Calculated properties

Crystal & Case & Method & Remark & Segregation energy from the ninth atomic layer to the sixth atomic layer, negative if favorable [eV] \\
\hline
clean Si(001)-2×1, strained by +1.5% in its plane & neutral As atom on Si's site, lateral cell size 2.44 nm² & RPBE//r²SCAN+rVV10 & r2SCAN+rVV10 missed its lab check; a carrier lies partly on the slab's underside; the reference's carrier lies at the surface, so it depends on that one's depth & -0.1 \\